Calculations on the step Ir(1,5-COD)(Cp)* ⟶ Ir(cyclo[CCHCHCHCH])(1,5-COD)* + H* on the (211) surface of Ir (cod: 1,5-cyclooctadiene) with r²SCAN+rVV10//rev-vdW-DF2 (remark: this method puts whole depositions too far uphill; an adsorbate's ring lies on the surface, and has nearly left its metal) yield a reaction energy E_rxn, non-interacting separate adsorbates of -1.67 eV.
Calculations on a Si dangling bond (backed by three Si, a centre of the Pb family) near the interface of SiO2 on Si(001) (0.9 Å into the Si from interface 1, total charge 0, reaction: Si-Cl + H2O → Si-OH + HCl) with HSE06 + transition-state theory with a kT/h prefactor (remark: one path at one site in one model; more than one step, with one saddle converged; not checked against measurements) yield a log10(k_f/s⁻¹) with zero-point energy correction at 125 °C of -5.9 and a log10(k_f/s⁻¹) with zero-point energy correction at 400 °C of 2.0.
Calculations on Hf(CH3)2Cp2 adsorbed on Si-terminated HfSi(210) (axes b < c < a) with r²SCAN+rVV10//rev-vdW-DF2 (remark: the same calculation in rev-vdW-DF2 missed its lab check on binding energies) yield a harmonic ΔG_ads at 200 °C, 10 Pa of 0.01 eV, a harmonic ΔG_ads at 300 °C, 10 Pa of 0.30 eV and a harmonic ΔG_ads at 400 °C, 10 Pa of 0.58 eV.
Calculations on a Nb(Ga) center in GaN (charge +1, spin 1/2, about C1 symmetry, nucleus: Ga with 4 N at 1.92 to 1.97 Å, 3.24 Å from the atom with the most spin) with hybrid DFT (HSE06) (remark: the isotropic part lacks core polarization) yield a smallest-magnitude principal value of the ⁶⁹Ga hyperfine tensor of 77.5 MHz, a middle principal value of A(⁶⁹Ga) by magnitude of 77.8 MHz and a largest-magnitude principal value of the ⁶⁹Ga hyperfine tensor of 89.2 MHz.
With DFT (LDA), we obtain for a bilayer of GaSe-type GaInS2 (S-In-Ga-S from the bottom) on SnS2 in AbC AbbA stacking (sites lettered from the bottom, anions in capitals, strained to a common lattice) (remark: not checked against measurements) a vacuum-aligned VBM (upper-side vacuum) of -6.139 eV and a conduction-band minimum (CBM) measured from the upper-surface vacuum level of -5.020 eV.
Calculations on a C atom (in C6H16O4V; bonded to H, O and 2 C; one of 2 alike) of the adsorbed product of the step O-VO(OiPr)2* + H2O → O-V(OH)2(OiPr)2* (earlier: VO(OiPr)3 binds at O-H and loses OiPr as iPrOH) on low-cristobalite SiO2 (101) facet terminated by single silanols at 4.9/nm² (surface coverage 0.61 nm⁻²) with r²SCAN+rVV10 (remark: the product may have lower forms) yield a length of the C–H bond of 1.09 angstrom, a length of the C–O bond of 1.45 angstrom, a C–C bond length of 1.51 angstrom and a vertical position with respect to the top non-H surface atom prior to adsorption of 2.3 angstrom.
Calculations on an H atom (of a hydroxyl; nearest O at 0.975 and 2.15 Å; its O has Ga at 1.86 Å (which has 4 O), Zn at 2.00 Å (4 O)) at interstitial H (charge +1; as a hydroxyl; nearest metals Ga at 2.4 Å, Zn at 2.4 Å, Ga at 2.9 Å, Zn at 3.0 Å and In at 3.3 Å) in amorphous In-Ga-Zn oxide (In:Ga:Zn = 2:1:2) with DFT (r2SCAN) (remark: such values missed their lab check, which had only other elements; a learned potential made the glass) yield a ²H QCC (C_Q) of 0.269 MHz and an asymmetry parameter η of the electric field gradient tensor of 0.07.
Calculations on Re on Al's site in InAl7N8 (Cm) (an ordered alloy, on the 4b site with 4 N neighbours at a mean 1.90 Å) with DFT (r2SCAN) (remark: the spin is unsure) yield an unpaired-electron count n_unp at a net charge of +4 of 0.0, an unpaired-electron count n_unp at a net charge of +3 of 1, an unpaired-electron count n_unp at a net charge of +2 of 2, an unpaired-electron count n_unp at a net charge of +1 of 1, an unpaired-electron count n_unp at a net charge of 0 of 0.0 and an unpaired-electron count n_unp at a net charge of -1 of 5.
With LAK on r²SCAN geometries, we obtain for Be-doped InAlP2 (P-4m2, 3.12% of In sites substituted, 3.4×10²⁰ cm⁻³) (ordered alloy supercell, periodic charge-neutral doping, pristine r2SCAN lattice constants, SOC not included) (remark: not checked against measurements) a Γ→Z conduction valley energy at fraction 0.21 relative to the conduction band edge (undoped host) of 0.137 eV, a variation with doping of E_c − E_CBM for the valley at 0.21 of the way from Γ to Z of -0.009 eV, an undoped-host energy of the conduction-band valley at R measured from the conduction band minimum of 0.323 eV and a change upon doping in the energy offset of the R conduction valley from the CBM of -0.014 eV.
With DFT (r2SCAN), we obtain for an O atom (neighbours Zn at 1.92 Å (which has 3 O), Zn at 1.95 Å (4 O), Zn at 1.97 Å (4 O), Zn at 2.10 Å (4 O); 2.84 Å from the defect) at an O vacancy holding one H (charge 0; as H on metal; the missing O was bonded to 4 Zn; nearest metals Zn at 1.5 Å, Zn at 1.6 Å, Zn at 1.8 Å, Zn at 2.4 Å and Zn at 3.5 Å) in amorphous gallium zinc oxide with an atomic Ga:Zn ratio of 1:2 (remark: a learned potential made the glass; this form is never the stable one in HSE06) an atomic s spin population ρ_s in the PAW sphere of 0.005 electrons and a p-electron spin moment of the atom within its PAW sphere of 0.056 electrons.
With PBEsol on HSE06 geometries, we obtain for Ru on Zr's site in monoclinic ZrO2 (P21/c) (charge +1, spin 3/2, about C1 symmetry, nucleus: O with 1 Ru at 2.04 Å and 3 Zr at 2.21 to 2.51 Å, 2.04 Å from the atom with the most spin) a ¹⁷O isotropic hyperfine coupling constant of -2.23 MHz, an anisotropic part b of the ¹⁷O hyperfine interaction (A∥ = a_iso + 2b) of 3.45 MHz, a ¹⁷O nuclear quadrupole coupling e²Qq/h of -3.17 MHz and a Voronoi spin population of the atom of 0.125 electrons.
With DFT (r2SCAN), we obtain for GaSb:Si (F-43m, N_Si = 5.5×10²⁰ cm⁻³, 3.12% of Sb sites) (neutral dopants in a periodic supercell, undoped r2SCAN+rVV10 lattice parameters) (remark: the same calculation in HSE06 missed its lab check) a Δm*_opt/m*_opt due to SOC (undoped host, rigid bands, same p) of 27 %.